DFT results

When a (100)-oriented surface of orthorhombic KPdNb3O9 in Pnc2, No. 30 is calculated with r²SCAN, the E_surf is 0.81 J/m².

We ran r²SCAN on monoclinic ordered Mg0.125Zn0.875O in Cm, No. 8 and found that its shear modulus of elasticity is 43 GPa and its E-modulus is 117 GPa.

When orthorhombic LiSbS2 in Pnma, No. 62 is calculated with r²SCAN, the bulk modulus B0 is 32 GPa.

When triclinic HgSbTeF7 in P-1, No. 2 is calculated with r2SCAN+rVV10, the E_form is -2.09 eV atom⁻¹.

We ran an optimally tuned hybrid with spin-orbit coupling on orthorhombic Zn2OH(OH) in Cmc2_1, No. 36 and found that its theoretical band gap is 4.82 eV.

We ran HSE on monoclinic Ca4PbO5 in C2/m, No. 12 and found that its V/N is 14.6 Å³ per atom.

We ran r²SCAN on orthorhombic LaRu2SiC in Cmcm, No. 63 and found that its V/N is 16.1 Å³ per atom.

We ran a search for surface states (r2SCAN+rVV10) on triclinic Mg2Be6Te3Se5 in P1, No. 1 (remark: may differ on a face or cut of like energy) and found that its theoretical extent of unoccupied surface states into the band gap is 0.12 eV, its theoretical in-gap extent of occupied surface states above the bulk VBM is 0.00 eV and its theoretical energy range of the band gap covered by surface states is 0.12 eV.

We ran r²SCAN on W10Ge10Si9 in I4/mmm and found that its E_form is -0.06 eV atom⁻¹.

We ran r2SCAN+rVV10 on trigonal ordered CdTe0.5S0.5 in P3m1, No. 156 and found that its density is 5.39 g/cm³ and its cohesive energy (E_coh) is 2.64 eV atom⁻¹.

When 2H-tantalum ditelluride in P6_3/mmc, No. 194 is calculated with r2SCAN+rVV10, the shear modulus of elasticity is 22 GPa and the E-modulus is 55 GPa.

We ran r2SCAN+rVV10 on monoclinic hafnia and found that its theoretical band gap is 4.59 eV. Experimentally, HfO2 (P21/c) has a band gap of 6.0 eV (monoclinic, approximate).

We ran HSE on cubic Sr6Si2O9Te in Fm-3m, No. 225 and found that its theoretical band gap is 5.24 eV.

When orthorhombic Ba2NiH4 in Pnma, No. 62 is calculated with r2SCAN+rVV10, the V/N is 15.4 Å³ per atom.

We ran r²SCAN on tetragonal BaCd2WN4 in I-42m, No. 121 (face: (0 0 1)) and found that its average surface energy γ_avg of the Wulff particle is 0.96 J/m², its Wulff area fraction of the main facet family is 88 %, its ECS flatness is 1.11, its crystal elongation from the Wulff construction is 1, its equilibrium crystal shape (ECS) sphericity Ψ is 0.89 and its formation energy of a 5 nm nanoparticle is -0.331 eV atom⁻¹.

When B2CS in I-42d is calculated with r²SCAN, the E_form is -0.23 eV atom⁻¹.

When monoclinic AcTaO4 in P2/c, No. 13 is calculated with r²SCAN, the V/N is 14.8 Å³ per atom.

We ran HSE on hexagonal MgPt3B2 in P6_222, No. 180 and found that its theoretical band gap is 0.00 eV.

We ran the study of adsorption in HSE06 (starting from r2SCAN+rVV10's structures) on a (112)-oriented surface of tetragonal HgCd2ZnTe4 in P-4m2, No. 115 and found that its DFT-HSE06 adsorption energy of atomic oxygen is 1.61 eV, its DFT-HSE06 adsorption energy of atomic sulfur is -0.24 eV and its HSE06 adsorption energy difference ΔE_O* − ΔE_S* is 1.85 eV.

We ran r²SCAN on Ti3Mo2Ru2 in R-3m and found that its average energy of a set of vacancies is 2.99 eV.

We ran the study of adsorption in HSE06 (starting from r2SCAN's structures) on a (10-12)-oriented surface of hexagonal GaV3O9 in P6_3/m, No. 176 and found that its ΔE_ads(H2O) at the HSE06 level is -0.77 eV.

When hexagonal CaPd2Sn in P6_3/mmc, No. 194 is calculated with r²SCAN, the magnetization M is 0.00 μB per atom.

We ran r2SCAN+rVV10 on BaThSbS in P4/nmm and found that its E_form is -1.74 eV atom⁻¹.

We ran GGA-PBEsol on a (211)-oriented surface of orthorhombic TiGe in Pnma, No. 62 and found that its work function Φ is 4.14 eV.

We ran r²SCAN on the (110) surface of Ge3Sb4O12 in I-43d and found that its E_surf is 0.68 J/m².

When orthorhombic Ac3MgIr in Imm2, No. 44 is calculated with r2SCAN+rVV10, the V/N is 33.4 Å³ per atom.

We ran HSE on trigonal W4As3S8 in P-3, No. 147 and found that its theoretical min. direct gap is 2.01 eV and its theoretical band gap including spin-orbit coupling is 1.21 eV.

We ran r2SCAN+rVV10 on rhombohedral Tl7Pb15Bi5O in R3m, No. 160 and found that its density is 11.14 g/cm³, its formation energy with respect to competing phases is 78 meV atom⁻¹, its cohesive energy (E_coh) is 2.85 eV atom⁻¹ and its total density of states (TDOS) at EF is 0.43 per eV per atom.

When the (0001) surface of Sb9Te in P-3m1 is calculated with r2SCAN+D4, the E_surf is 0.17 J/m².

We ran an optimally tuned hybrid (PBE-based) on perovskite barium zirconium sulfide in Pnma, No. 62 and found that its tuned short-range exact-exchange mixing parameter is 26.9 % and its spread Ω of the Wannier function used in the optimal tuning is 2.66 Å².

When Ba3HfO5 in P4/mmm is calculated with r²SCAN, the V/N is 17.9 Å³ per atom.

We ran r²SCAN on a (100)-oriented surface of tetragonal Mn2FeRh4Sb in P4/mmm, No. 123 and found that its E_surf is 1.66 J/m².